Relaxed structures from a DFT study of these cases:
- a 2-atom W cluster on α-cristobalite SiO2(101) with 2.4 OSiMe3 and 2.4 OH per nm²
- a single W adatom on α-cristobalite SiO2(101) with 2.4 OSiMe3 and 2.4 OH per nm²
- a 3-atom W cluster on α-cristobalite SiO2(101) with 2.4 OSiMe3 and 2.4 OH per nm²
- a 4-atom W cluster on α-cristobalite SiO2(101) with 2.4 OSiMe3 and 2.4 OH per nm²
- a 5-atom W cluster on α-cristobalite SiO2(101) with 2.4 OSiMe3 and 2.4 OH per nm²
- a 6-atom W cluster on α-cristobalite SiO2(101) with 2.4 OSiMe3 and 2.4 OH per nm²

They can include metastable forms and reference structures, such as a clean host or a free molecule. Learned potentials proposed many of the starting structures, and made any amorphous part.

A slab (C12H48O64Si36W3), relaxed in r2SCAN+rVV10 with the first 40 atoms held:
163
Lattice="12.8567 0 0 -2.0524 12.6918 0 0 0 30.6" pbc="T T F"
H 7.08 2.814 2
H 3.353 5.987 2
H -0.375 9.16 2
H 8.755 12.333 2
H 1.73 0.184 2.474
H 10.859 3.357 2.474
H 7.132 6.53 2.474
H 3.405 9.703 2.474
O 5.86 1.102 3.332
O 2.133 4.275 3.332
O 11.262 7.448 3.332
O 7.535 10.621 3.332
Si 6.589 2.542 3.355
Si 2.862 5.715 3.355
Si -0.866 8.888 3.355
Si 8.264 12.061 3.355
Si 2.254 0.294 3.843
O 9.266 0.518 3.774
Si 11.383 3.467 3.843
O 5.539 3.691 3.774
Si 7.656 6.64 3.843
O 1.812 6.864 3.774
Si 3.929 9.813 3.843
O 10.942 10.037 3.774
O 0 2.816 3.898
O 9.129 5.989 3.898
O 5.402 9.162 3.898
O 1.675 12.335 3.898
Si 5.232 0.017 4.345
O 2.383 1.84 4.29
Si 1.505 3.19 4.345
O 11.512 5.013 4.29
Si 10.634 6.363 4.345
O 7.785 8.186 4.29
Si 6.907 9.536 4.345
O 4.058 11.358 4.29
O 7.806 2.577 4.414
O 4.078 5.75 4.414
O 0.351 8.923 4.414
O 9.48 12.096 4.414
Si 9.109 1.727 4.831
Si 5.376 4.892 4.845
Si 1.648 8.062 4.837
Si 10.773 11.237 4.844
O 10.412 2.676 4.862
O 6.68 5.845 4.863
O 2.947 9.026 4.868
O -0.772 12.183 4.865
O 1.553 3.821 5.839
O 10.697 7.02 5.817
O 5.271 0.571 5.87
O 6.901 10.146 5.857
O 8.934 1.143 6.317
O 5.185 4.273 6.32
O 1.458 7.405 6.293
O 10.515 10.654 6.324
O 0.599 1.855 7.249
O 9.573 5.097 7.154
Si 1.167 3.364 7.339
Si 10.251 6.557 7.295
Si 4.873 0.234 7.4
O 5.821 8.307 7.362
Si 6.514 9.755 7.383
O 2.134 11.466 7.475
O -0.121 10.087 7.574
O 11.169 0.649 7.685
Si 9.673 1.236 7.745
O 7.385 3.73 7.709
O 3.657 6.899 7.729
Si 2.148 7.445 7.749
Si 5.895 4.357 7.77
Si -1.619 10.665 7.766
O 3.795 1.305 7.926
O 9.159 7.585 7.88
O 0.005 4.312 7.952
O 5.478 10.815 8.043
Si 8.87 4.106 8.224
Si 12.655 0.894 8.277
O 9.741 2.748 8.316
O 2.431 3.479 8.333
O 6.023 5.88 8.279
O 11.529 6.543 8.274
O 2.141 8.969 8.29
O 7.824 9.79 8.329
Si 1.314 10.339 8.263
O 6.161 0.305 8.375
Si 5.12 7.23 8.358
O -1.504 12.161 8.37
O 8.792 0.341 8.74
O 1.271 6.524 8.732
O 5.018 3.493 8.806
Si -0.094 5.665 8.835
O 10.404 9.742 8.787
Si 3.675 2.601 8.886
Si 9.042 8.871 8.854
Si 5.39 12.171 8.902
O 8.884 4.764 9.708
O -0.198 1.513 9.774
H 8.356 5.559 9.845
H 12.361 2.418 9.905
O 5.102 7.673 9.892
O 1.027 10.684 9.853
H 7.414 2.41 10.143
H -0.342 8.343 10.215
H 0.949 11.587 10.184
H 4.472 8.353 10.33
O 8.794 8.355 10.348
O 3.449 2.129 10.401
O -0.304 5.311 10.392
O 5.361 12.015 10.544
H 10.13 1.556 10.856
H 10.933 7.972 10.855
H 6.263 9.551 10.983
H 6.055 1.93 11.147
C 7.134 2.086 11.146
H 3.855 5.14 11.086
C -0.869 8.009 11.115
H 8.313 12.524 11.091
H 2.174 6.89 11.273
H 6.635 6.411 11.37
C 9.868 0.715 11.498
H 1 3.659 11.525
W 2.145 9.476 11.459
Si 8.019 0.53 11.613
H 5.287 4.263 11.605
Si -0.213 6.371 11.684
W 4.16 10.438 11.728
H 7.374 2.905 11.83
C 4.239 4.454 11.845
Si 3.308 2.841 11.902
Si 8.131 8.302 11.863
H -0.728 8.778 11.882
C 6.83 9.632 11.92
H 7.294 10.616 11.992
H 8.167 5.832 12.084
C 7.405 6.615 12.119
C 1.558 6.702 12.165
H 1.013 2.049 12.253
C 1.497 3.029 12.264
H 10.289 0.907 12.488
H 2.068 5.917 12.721
H 4.21 4.978 12.803
H 10.61 5.496 12.76
H 1.572 7.597 12.828
H 6.156 9.469 12.779
H 9.931 9.632 12.927
H 3.717 0.664 12.969
C 11.658 5.595 13.052
H 6.921 6.559 13.098
C 4.039 1.697 13.173
H 5.129 1.701 13.186
C 9.406 8.702 13.154
H 1.344 3.472 13.252
H 12.036 4.596 13.276
H 10.152 7.918 13.278
W 2.366 10.704 13.287
C 5.512 12.643 13.326
H 4.485 12.22 13.381
H 6.21 11.912 13.734
H 7.569 0.817 13.996
H 11.706 6.187 13.969
H 8.901 8.831 14.116
H 3.687 1.967 14.172

A slab (C12H48O64Si36W3), relaxed in r2SCAN+rVV10 with the first 40 atoms held:
163
Lattice="12.8567 0 0 -2.0524 12.6918 0 0 0 30.6" pbc="T T F"
H 7.08 2.814 2
H 3.353 5.987 2
H -0.375 9.16 2
H 8.755 12.333 2
H 1.73 0.184 2.474
H 10.859 3.357 2.474
H 7.132 6.53 2.474
H 3.405 9.703 2.474
O 5.86 1.102 3.332
O 2.133 4.275 3.332
O 11.262 7.448 3.332
O 7.535 10.621 3.332
Si 6.589 2.542 3.355
Si 2.862 5.715 3.355
Si -0.866 8.888 3.355
Si 8.264 12.061 3.355
Si 2.254 0.294 3.843
O 9.266 0.518 3.774
Si 11.383 3.467 3.843
O 5.539 3.691 3.774
Si 7.656 6.64 3.843
O 1.812 6.864 3.774
Si 3.929 9.813 3.843
O 10.942 10.037 3.774
O 0 2.816 3.898
O 9.129 5.989 3.898
O 5.402 9.162 3.898
O 1.675 12.335 3.898
Si 5.232 0.017 4.345
O 2.383 1.84 4.29
Si 1.505 3.19 4.345
O 11.512 5.013 4.29
Si 10.634 6.363 4.345
O 7.785 8.186 4.29
Si 6.907 9.536 4.345
O 4.058 11.358 4.29
O 7.806 2.577 4.414
O 4.078 5.75 4.414
O 0.351 8.923 4.414
O 9.48 12.096 4.414
Si 9.105 1.726 4.833
Si 5.375 4.893 4.844
Si 1.651 8.062 4.843
O 10.412 2.671 4.865
O 6.683 5.842 4.863
O 2.949 9.023 4.865
Si 10.777 11.238 4.852
O -0.772 12.187 4.865
O 5.283 0.648 5.833
O 1.553 3.795 5.845
O 10.681 6.987 5.833
O 6.899 10.147 5.857
O 8.883 1.142 6.312
O 5.156 4.29 6.32
O 1.462 7.429 6.312
O 10.561 10.664 6.347
O 1.945 11.482 7.138
O 9.502 5.108 7.213
O 5.758 8.253 7.232
Si 4.731 0.229 7.284
O 0.372 1.934 7.256
Si 1.061 3.398 7.33
Si 10.181 6.576 7.311
Si 6.427 9.716 7.35
O 11.011 0.587 7.782
Si 9.527 1.209 7.783
O 3.653 1.3 7.812
O 7.306 3.737 7.766
Si 5.814 4.352 7.793
O -0.031 4.467 7.846
Si 2.098 7.529 7.796
O 9.089 7.643 7.824
O 3.582 6.919 7.863
O -0.212 10.117 7.879
Si -1.712 10.721 7.853
O 5.337 10.758 7.963
O 2.172 9.091 8.221
Si 1.321 10.44 8.199
Si 12.498 0.943 8.312
Si 8.797 4.107 8.274
O 5.927 5.866 8.336
O 11.419 6.6 8.343
Si 5.093 7.261 8.34
O 5.928 0.177 8.363
O 9.63 2.72 8.355
O 2.29 3.436 8.378
O 7.667 9.752 8.382
O -1.599 12.24 8.407
O 8.563 0.324 8.718
Si 3.564 2.551 8.838
O 4.9 3.456 8.772
Si -0.159 5.743 8.834
O 1.154 6.683 8.784
O 10.233 9.829 8.828
Si 8.928 8.868 8.873
Si 5.202 12.093 8.855
O 1.504 11.124 9.707
O 12.499 1.592 9.795
O 8.828 4.747 9.763
O 5.246 7.89 9.803
H 12.201 2.499 9.91
H 8.336 5.559 9.921
H 0.966 11.894 9.94
H 7.498 2.296 10.172
O 3.383 1.98 10.331
O -0.348 5.22 10.343
O 8.743 8.27 10.343
H 4.555 8.439 10.286
O 5.031 11.85 10.479
H -0.026 8.209 10.692
H 11.069 8.028 10.819
H 7.986 12.154 10.777
H 10.017 1.21 10.965
H 6.01 1.881 11.011
H 3.484 5 10.964
C 7.095 1.936 11.118
H 6.354 9.84 11.114
H 6.513 6.354 11.206
W 3.07 10.554 11.224
C -0.844 7.857 11.333
C 9.672 0.273 11.408
H 5.008 4.298 11.499
Si 7.812 0.283 11.587
H 0.81 3.337 11.588
C 3.946 4.383 11.741
Si 3.188 2.681 11.839
Si -0.523 6.082 11.768
H 7.327 2.69 11.877
Si 8.039 8.195 11.854
H 1.906 6.21 11.973
C 7.207 6.538 12.028
C 6.874 9.613 12.043
H 0.979 1.653 12.084
H 10.086 5.148 12.146
H 7.916 5.71 12.103
C 1.374 2.661 12.232
H -0.812 8.484 12.227
W 2.859 8.576 12.271
H 10.15 0.175 12.386
H 7.427 10.495 12.368
H 3.862 4.919 12.689
C 11.024 5.154 12.703
C 1.093 6.092 12.703
H 11.35 4.115 12.81
H 6.1 9.396 12.784
H 3.944 0.577 12.892
H 6.613 6.536 12.948
C 4.081 1.649 13.099
H 5.151 1.852 13.129
H 9.884 9.325 13.057
H 10.037 7.576 13.246
C 9.325 8.395 13.184
H 1.195 2.942 13.273
H 1.313 5.198 13.286
C 5.321 12.554 13.336
H 1.09 6.95 13.391
W 2.303 10.418 13.43
H 4.25 12.606 13.537
H 5.664 11.563 13.63
H 10.84 5.549 13.704
H 7.879 0.601 13.968
H 3.676 1.84 14.096
H 8.802 8.456 14.143

A slab (C12H48O64Si36W3), relaxed in r2SCAN+rVV10 with the first 40 atoms held:
163
Lattice="12.8567 0 0 -2.0524 12.6918 0 0 0 30.6" pbc="T T F"
H 7.08 2.814 2
H 3.353 5.987 2
H -0.375 9.16 2
H 8.755 12.333 2
H 1.73 0.184 2.474
H 10.859 3.357 2.474
H 7.132 6.53 2.474
H 3.405 9.703 2.474
O 5.86 1.102 3.332
O 2.133 4.275 3.332
O 11.262 7.448 3.332
O 7.535 10.621 3.332
Si 6.589 2.542 3.355
Si 2.862 5.715 3.355
Si -0.866 8.888 3.355
Si 8.264 12.061 3.355
Si 2.254 0.294 3.843
O 9.266 0.518 3.774
Si 11.383 3.467 3.843
O 5.539 3.691 3.774
Si 7.656 6.64 3.843
O 1.812 6.864 3.774
Si 3.929 9.813 3.843
O 10.942 10.037 3.774
O 0 2.816 3.898
O 9.129 5.989 3.898
O 5.402 9.162 3.898
O 1.675 12.335 3.898
Si 5.232 0.017 4.345
O 2.383 1.84 4.29
Si 1.505 3.19 4.345
O 11.512 5.013 4.29
Si 10.634 6.363 4.345
O 7.785 8.186 4.29
Si 6.907 9.536 4.345
O 4.058 11.358 4.29
O 7.806 2.577 4.414
O 4.078 5.75 4.414
O 0.351 8.923 4.414
O 9.48 12.096 4.414
Si 9.103 1.725 4.83
Si 5.376 4.89 4.846
Si 1.652 8.068 4.847
Si 10.77 11.236 4.844
O 10.412 2.668 4.863
O 6.681 5.842 4.863
O 2.954 9.021 4.864
O -0.771 12.179 4.868
O 5.308 0.625 5.844
O 1.547 3.798 5.844
O 10.707 6.98 5.836
O 6.91 10.131 5.861
O 8.867 1.129 6.3
O 5.167 4.274 6.32
O 10.492 10.644 6.32
O 1.477 7.52 6.356
O 0.521 1.839 7.247
O 9.586 5.026 7.154
O 2.136 11.386 7.187
Si 4.874 0.167 7.326
Si 1.135 3.332 7.335
Si 10.245 6.495 7.306
O 5.87 8.201 7.277
Si 6.509 9.68 7.369
O 11.099 0.58 7.596
O -0.168 10.106 7.594
Si 9.603 1.161 7.73
O 7.362 3.724 7.711
Si 5.853 4.297 7.783
O 3.624 7.008 7.844
Si 2.107 7.517 7.844
Si -1.683 10.652 7.778
O 3.745 1.165 7.897
O 0.016 4.331 7.928
O 9.132 7.52 7.862
O 5.435 10.693 8.033
Si 12.549 0.87 8.248
Si 8.86 4.048 8.225
Si 1.284 10.441 8.163
O 9.692 2.667 8.319
O 2.413 3.385 8.315
O 11.493 6.503 8.326
O 7.8 9.713 8.341
O 6.111 0.162 8.353
O 5.919 5.804 8.353
Si 5.145 7.229 8.364
O -1.584 12.148 8.387
O 2.065 9.046 8.466
O 8.746 0.233 8.708
O 4.992 3.349 8.759
O 1.225 6.554 8.767
O 10.372 9.684 8.779
Si 3.638 2.474 8.851
Si -0.106 5.644 8.869
Si 9.02 8.792 8.854
Si 5.354 12.049 8.917
O 12.449 1.491 9.738
O 8.904 4.707 9.706
O 1.203 11.093 9.679
H 0.98 12.019 9.843
H 12.081 2.372 9.853
H 8.33 5.459 9.88
O 5.279 7.799 9.851
O 3.378 1.951 10.346
H 7.532 2.252 10.271
O 8.797 8.252 10.345
H 4.627 8.44 10.292
O -0.285 5.179 10.392
O 5.277 11.829 10.513
H -0.122 8.135 10.737
H 10.982 7.845 10.848
H 5.929 1.859 10.896
W 2.607 9.743 10.901
H 3.322 5.012 10.975
H 6.567 9.754 10.959
H 9.979 0.728 11.069
H 6.658 6.114 11.123
C 6.987 1.915 11.155
H 4.881 4.308 11.418
C -0.928 7.753 11.374
H 0.719 3.272 11.49
C 3.832 4.388 11.716
Si 7.629 0.276 11.771
Si 3.106 2.676 11.836
Si -0.506 6.008 11.829
Si 8.074 8.024 11.81
H 7.109 2.684 11.924
C 7.345 6.323 11.948
C 6.706 9.297 11.937
C 9.482 0.391 11.98
H 0.91 1.598 12.008
H 8.088 5.53 12.027
H 10.168 4.903 12.087
C 1.278 2.615 12.156
H 1.853 6.56 12.238
H -0.942 8.411 12.244
H 5.848 8.652 12.305
H 7.879 12.129 12.267
W 4.5 10.155 12.428
H 3.8 4.921 12.669
C 11.048 5.026 12.721
H 6.979 10.039 12.696
H 9.714 1.108 12.772
C 1.064 6.076 12.836
H 11.438 4.026 12.936
H 6.742 6.292 12.862
W 2.644 8.885 12.928
H 3.768 0.605 13.01
C 3.952 1.675 13.144
H 9.723 9.342 13.097
H 5.029 1.832 13.155
H 1.059 2.901 13.188
H 1.432 5.115 13.19
C 9.239 8.37 13.211
C 4.743 12.182 13.194
H 10.013 7.614 13.325
H 3.809 12.643 13.503
H 10.742 5.47 13.67
H 0.861 6.701 13.715
H 4.275 9.413 14.039
H 3.565 1.954 14.128
H 8.653 8.395 14.135
H 5.382 12.1 14.084

A slab (C12H48O64Si36W3), relaxed in r2SCAN+rVV10 with the first 40 atoms held:
163
Lattice="12.8567 0 0 -2.0524 12.6918 0 0 0 30.6" pbc="T T F"
H 7.08 2.814 2
H 3.353 5.987 2
H -0.375 9.16 2
H 8.755 12.333 2
H 1.73 0.184 2.474
H 10.859 3.357 2.474
H 7.132 6.53 2.474
H 3.405 9.703 2.474
O 5.86 1.102 3.332
O 2.133 4.275 3.332
O 11.262 7.448 3.332
O 7.535 10.621 3.332
Si 6.589 2.542 3.355
Si 2.862 5.715 3.355
Si -0.866 8.888 3.355
Si 8.264 12.061 3.355
Si 2.254 0.294 3.843
O 9.266 0.518 3.774
Si 11.383 3.467 3.843
O 5.539 3.691 3.774
Si 7.656 6.64 3.843
O 1.812 6.864 3.774
Si 3.929 9.813 3.843
O 10.942 10.037 3.774
O 0 2.816 3.898
O 9.129 5.989 3.898
O 5.402 9.162 3.898
O 1.675 12.335 3.898
Si 5.232 0.017 4.345
O 2.383 1.84 4.29
Si 1.505 3.19 4.345
O 11.512 5.013 4.29
Si 10.634 6.363 4.345
O 7.785 8.186 4.29
Si 6.907 9.536 4.345
O 4.058 11.358 4.29
O 7.806 2.577 4.414
O 4.078 5.75 4.414
O 0.351 8.923 4.414
O 9.48 12.096 4.414
Si 9.106 1.722 4.838
Si 5.377 4.894 4.848
Si 1.647 8.068 4.835
O 10.408 2.675 4.866
O 6.681 5.848 4.865
O 2.956 9.015 4.864
Si 10.777 11.225 4.854
O -0.781 12.19 4.865
O 5.231 0.64 5.837
O 1.547 3.869 5.817
O 10.681 7.001 5.827
O 6.939 10.171 5.836
O 8.92 1.115 6.319
O 5.196 4.312 6.342
O 1.413 7.47 6.309
O 10.596 10.559 6.323
O 0.281 2.103 7.188
Si 4.739 0.312 7.345
Si 1.032 3.534 7.308
O 9.44 5.247 7.297
Si 10.174 6.686 7.322
O 5.736 8.383 7.295
Si 6.426 9.843 7.33
O 1.989 11.552 7.345
O 3.575 6.924 7.708
Si 9.558 1.258 7.792
O 3.678 1.424 7.84
Si 5.811 4.42 7.832
O -0.032 4.625 7.84
Si 2.109 7.602 7.756
O 9.121 7.825 7.776
Si -1.594 10.742 7.792
O 5.36 10.945 7.829
O 11.042 0.623 7.855
O 7.305 3.808 7.881
O -0.135 10.073 7.889
O -1.448 12.336 8.016
Si 12.577 0.966 8.173
O 9.702 2.802 8.238
O 2.284 9.13 8.23
O 6.015 0.394 8.331
Si 8.823 4.155 8.32
O 5.922 5.961 8.332
Si 5.033 7.311 8.283
O 2.254 3.53 8.356
O 11.411 6.742 8.356
O 7.659 9.897 8.377
Si 1.372 10.471 8.39
O 8.613 0.444 8.801
O 4.854 3.594 8.827
Si -0.155 5.891 8.84
O 1.173 6.809 8.798
Si 8.917 9.012 8.849
Si 5.228 12.216 8.825
Si 3.527 2.664 8.864
O 10.264 9.969 8.863
O -0.047 1.519 9.72
O 4.966 7.88 9.802
O 8.956 4.659 9.852
H 4.524 8.723 9.949
O 1.453 10.981 9.905
H 12.104 2.033 10.135
H 8.35 5.332 10.174
O 8.716 8.405 10.321
O 5.036 11.733 10.345
O 3.28 2.167 10.373
O -0.335 5.449 10.377
H 0.603 11.193 10.413
H -0.3 8.533 10.582
H 7.447 2.108 10.698
H 6.677 6.129 10.839
H 5.726 1.76 10.906
H 10.891 7.954 10.921
H 6.352 9.954 11.131
W 10.886 10.601 11.122
H 3.859 5.126 11.228
C -0.958 8.063 11.324
W 0.658 0.049 11.357
C 6.705 1.677 11.378
H 0.888 3.759 11.437
H 2.063 7.097 11.491
H 7.511 12.132 11.634
H 5.236 4.131 11.69
Si -0.269 6.375 11.761
C 7.22 6.381 11.753
Si 7.906 8.116 11.758
Si 5.101 12.605 11.764
Si 3.156 2.829 11.899
C 4.201 4.37 11.94
H 7.969 5.619 11.982
C 6.518 9.323 12.002
C 1.37 3.211 12.246
H -0.962 8.683 12.238
H 5.588 8.79 12.211
H 6.709 2.286 12.285
C 1.472 6.701 12.321
C 6.883 12.644 12.395
H 9.286 0.982 12.5
H 0.773 2.307 12.455
H 2.964 11.658 12.509
W 9.624 12.033 12.512
H 10.524 5.365 12.625
H 6.478 6.324 12.555
H 1.988 5.831 12.719
H 4.192 4.823 12.935
H 6.737 9.969 12.853
C 3.968 11.724 12.935
H 3.209 0.625 12.998
C 11.541 5.483 13.006
H 1.449 7.469 13.1
H 4.33 10.707 13.097
H 4.765 1.442 13.218
C 3.689 1.595 13.176
H 1.308 3.808 13.16
H 11.935 4.481 13.188
H 9.861 7.492 13.184
C 9.084 8.255 13.183
H 9.567 9.246 13.229
H 6.984 12.131 13.357
H 3.899 12.215 13.907
H 11.494 6.007 13.963
H 8.506 8.139 14.106
H 3.356 1.942 14.159

A slab (C12H48O64Si36W3), relaxed in r2SCAN+rVV10 with the first 40 atoms held:
163
Lattice="12.8567 0 0 -2.0524 12.6918 0 0 0 30.6" pbc="T T F"
H 7.08 2.814 2
H 3.353 5.987 2
H -0.375 9.16 2
H 8.755 12.333 2
H 1.73 0.184 2.474
H 10.859 3.357 2.474
H 7.132 6.53 2.474
H 3.405 9.703 2.474
O 5.86 1.102 3.332
O 2.133 4.275 3.332
O 11.262 7.448 3.332
O 7.535 10.621 3.332
Si 6.589 2.542 3.355
Si 2.862 5.715 3.355
Si -0.866 8.888 3.355
Si 8.264 12.061 3.355
Si 2.254 0.294 3.843
O 9.266 0.518 3.774
Si 11.383 3.467 3.843
O 5.539 3.691 3.774
Si 7.656 6.64 3.843
O 1.812 6.864 3.774
Si 3.929 9.813 3.843
O 10.942 10.037 3.774
O 0 2.816 3.898
O 9.129 5.989 3.898
O 5.402 9.162 3.898
O 1.675 12.335 3.898
Si 5.232 0.017 4.345
O 2.383 1.84 4.29
Si 1.505 3.19 4.345
O 11.512 5.013 4.29
Si 10.634 6.363 4.345
O 7.785 8.186 4.29
Si 6.907 9.536 4.345
O 4.058 11.358 4.29
O 7.806 2.577 4.414
O 4.078 5.75 4.414
O 0.351 8.923 4.414
O 9.48 12.096 4.414
Si 9.106 1.722 4.838
Si 5.377 4.893 4.848
Si 1.647 8.068 4.835
O 10.409 2.675 4.867
O 6.681 5.848 4.866
O 2.957 9.015 4.866
Si 10.776 11.224 4.855
O -0.781 12.189 4.866
O 5.235 0.635 5.841
O 1.549 3.871 5.817
O 10.681 7.003 5.827
O 6.939 10.176 5.835
O 8.918 1.117 6.319
O 5.194 4.311 6.342
O 1.411 7.469 6.309
O 10.595 10.554 6.323
O 0.296 2.088 7.176
Si 4.746 0.297 7.348
Si 1.039 3.522 7.307
O 9.455 5.23 7.285
Si 10.181 6.674 7.321
O 5.75 8.365 7.273
Si 6.432 9.829 7.327
O 1.994 11.537 7.339
O 3.58 6.919 7.694
O 11.047 0.621 7.845
Si 9.56 1.25 7.792
O 3.686 1.406 7.849
Si 5.815 4.413 7.831
O -0.03 4.604 7.85
Si 2.112 7.592 7.754
O 9.124 7.803 7.79
Si -1.595 10.731 7.792
O 5.361 10.918 7.845
O 7.31 3.804 7.872
O -0.135 10.063 7.888
O -1.448 12.325 8.018
Si 12.582 0.959 8.166
O 2.282 9.119 8.238
O 6.022 0.37 8.336
O 9.699 2.791 8.252
Si 8.828 4.15 8.315
O 5.921 5.953 8.338
Si 5.039 7.305 8.269
O 2.265 3.519 8.35
O 11.422 6.729 8.351
O 7.666 9.882 8.372
Si 1.372 10.462 8.388
O 8.622 0.424 8.797
O 4.863 3.579 8.826
Si -0.148 5.876 8.841
O 1.184 6.788 8.794
Si 5.236 12.196 8.834
Si 3.534 2.652 8.865
Si 8.918 8.997 8.856
O 10.267 9.954 8.864
O -0.044 1.523 9.71
O 8.957 4.672 9.841
O 4.969 7.896 9.78
H 4.543 8.751 9.907
O 1.452 10.984 9.9
H 12.097 2.019 10.128
H 8.361 5.361 10.149
O 8.706 8.396 10.328
O 3.285 2.163 10.376
O -0.331 5.445 10.38
H 0.605 11.196 10.411
O 5.056 11.722 10.359
H -0.294 8.526 10.558
H 7.458 2.098 10.688
H 5.732 1.762 10.869
H 6.677 6.113 10.889
H 10.898 7.958 10.913
W 10.88 10.604 11.118
H 3.85 5.131 11.2
C -0.948 8.066 11.308
H 6.473 10.064 11.292
W 0.645 0.056 11.356
C 6.702 1.678 11.359
H 0.885 3.753 11.437
H 2.069 7.11 11.49
H 9.581 0.095 11.597
H 5.234 4.146 11.665
Si -0.262 6.38 11.758
C 7.248 6.361 11.788
Si 7.919 8.1 11.778
Si 5.082 12.607 11.772
Si 3.161 2.838 11.897
C 4.199 4.384 11.918
H 8 5.595 11.989
H 5.556 8.741 12.016
C 6.506 9.275 12.042
C 1.374 3.21 12.246
H -0.942 8.697 12.216
H 6.692 2.298 12.259
C 1.479 6.706 12.317
H 0.783 2.303 12.457
H 2.927 11.673 12.491
W 9.592 12.044 12.476
C 6.835 12.677 12.455
H 10.53 5.379 12.637
H 6.529 6.303 12.611
H 1.997 5.834 12.709
H 4.193 4.848 12.908
C 3.929 11.727 12.924
H 3.22 0.652 13.029
C 11.55 5.495 13.011
H 6.602 9.739 13.025
H 7.084 11.776 13.023
H 9.012 0.86 13.099
H 1.456 7.468 13.102
H 4.283 10.705 13.072
H 4.78 1.466 13.22
C 3.705 1.623 13.187
H 1.309 3.808 13.159
H 11.942 4.493 13.193
H 9.912 7.523 13.169
C 9.118 8.267 13.182
H 9.579 9.268 13.219
H 3.857 12.204 13.902
H 11.51 6.021 13.967
H 8.56 8.137 14.116
H 3.384 1.987 14.167

A slab (C12H48O64Si36W3), relaxed in r2SCAN+rVV10 with the first 40 atoms held:
163
Lattice="12.8567 0 0 -2.0524 12.6918 0 0 0 30.6" pbc="T T F"
H 7.08 2.814 2
H 3.353 5.987 2
H -0.375 9.16 2
H 8.755 12.333 2
H 1.73 0.184 2.474
H 10.859 3.357 2.474
H 7.132 6.53 2.474
H 3.405 9.703 2.474
O 5.86 1.102 3.332
O 2.133 4.275 3.332
O 11.262 7.448 3.332
O 7.535 10.621 3.332
Si 6.589 2.542 3.355
Si 2.862 5.715 3.355
Si -0.866 8.888 3.355
Si 8.264 12.061 3.355
Si 2.254 0.294 3.843
O 9.266 0.518 3.774
Si 11.383 3.467 3.843
O 5.539 3.691 3.774
Si 7.656 6.64 3.843
O 1.812 6.864 3.774
Si 3.929 9.813 3.843
O 10.942 10.037 3.774
O 0 2.816 3.898
O 9.129 5.989 3.898
O 5.402 9.162 3.898
O 1.675 12.335 3.898
Si 5.232 0.017 4.345
O 2.383 1.84 4.29
Si 1.505 3.19 4.345
O 11.512 5.013 4.29
Si 10.634 6.363 4.345
O 7.785 8.186 4.29
Si 6.907 9.536 4.345
O 4.058 11.358 4.29
O 7.806 2.577 4.414
O 4.078 5.75 4.414
O 0.351 8.923 4.414
O 9.48 12.096 4.414
Si 9.109 1.727 4.831
Si 5.376 4.892 4.846
Si 1.648 8.063 4.837
Si 10.774 11.236 4.846
O 10.412 2.676 4.864
O 6.68 5.845 4.864
O 2.948 9.025 4.869
O -0.772 12.184 4.866
O 1.549 3.824 5.838
O 10.699 7.021 5.816
O 5.27 0.574 5.87
O 6.904 10.145 5.857
O 8.929 1.144 6.317
O 5.186 4.271 6.321
O 1.454 7.404 6.291
O 10.523 10.651 6.327
O 9.547 5.119 7.159
O 0.572 1.878 7.255
Si 1.151 3.383 7.341
Si 10.236 6.575 7.293
Si 4.857 0.255 7.399
O 5.793 8.327 7.366
Si 6.498 9.77 7.382
O 2.109 11.492 7.484
O -0.13 10.078 7.61
O 11.155 0.648 7.693
Si 9.665 1.249 7.747
O 7.376 3.732 7.726
O 3.646 6.894 7.729
Si 2.143 7.458 7.747
Si 5.889 4.367 7.774
Si -1.624 10.675 7.777
O 3.786 1.341 7.905
O -0.006 4.345 7.943
O 9.148 7.618 7.856
O 5.466 10.85 8.015
Si 8.863 4.118 8.231
Si 12.642 0.904 8.282
O 9.745 2.766 8.303
O 2.411 3.499 8.341
O 6.025 5.896 8.263
O 11.506 6.562 8.284
O 2.154 8.987 8.27
O 7.798 9.804 8.343
Si 1.312 10.351 8.276
O 6.14 0.328 8.383
Si 5.108 7.237 8.358
O -1.506 12.178 8.359
O 8.77 0.375 8.749
O 1.252 6.558 8.737
O 5.001 3.521 8.815
Si -0.108 5.691 8.836
O 10.378 9.769 8.799
Si 3.661 2.623 8.885
Si 9.024 8.886 8.852
Si 5.374 12.193 8.895
O 8.885 4.764 9.72
O -0.217 1.517 9.782
H 12.333 2.419 9.916
H 8.371 5.564 9.868
O 5.085 7.662 9.898
O 1.019 10.704 9.866
H 7.414 2.442 10.237
H -0.378 8.37 10.194
H 1.174 11.588 10.228
H 4.456 8.346 10.335
O 8.779 8.341 10.338
O 3.438 2.132 10.395
O -0.31 5.335 10.395
O 5.349 12.005 10.532
H 10.088 1.556 10.889
H 10.916 7.987 10.869
H 6.261 9.564 10.936
H 3.856 5.137 11.13
C -0.881 8.036 11.107
H 8.294 12.526 11.121
H 6.018 1.888 11.153
C 7.093 2.059 11.207
H 2.177 6.943 11.228
H 6.626 6.396 11.362
C 9.833 0.708 11.527
H 0.996 3.676 11.509
W 2.108 9.457 11.469
Si 7.987 0.496 11.633
H 5.282 4.243 11.63
Si -0.204 6.406 11.677
W 4.139 10.43 11.709
Si 3.291 2.829 11.903
H 7.29 2.842 11.945
C 4.236 4.434 11.875
Si 8.106 8.302 11.85
H -0.734 8.812 11.867
C 6.806 9.633 11.886
H 7.272 10.615 11.979
H 8.149 5.834 12.108
C 7.383 6.615 12.118
C 1.574 6.752 12.129
H 0.98 2.072 12.247
C 1.481 3.043 12.254
H 10.247 0.903 12.521
H 2.103 5.974 12.678
H 6.109 9.466 12.729
H 4.211 4.939 12.844
H 10.642 5.542 12.803
H 1.587 7.645 12.803
H 3.694 0.625 12.912
H 9.888 9.653 12.919
C 11.696 5.644 13.072
H 6.884 6.572 13.09
C 9.374 8.715 13.144
C 3.992 1.655 13.164
H 5.081 1.674 13.219
H 1.333 3.496 13.238
H 12.078 4.648 13.302
H 10.13 7.941 13.269
W 2.345 10.705 13.274
C 5.483 12.543 13.327
H 4.521 11.965 13.359
H 6.263 11.923 13.771
H 7.369 0.702 13.996
H 11.763 6.25 13.979
H 8.865 8.838 14.105
H 3.598 1.884 14.158
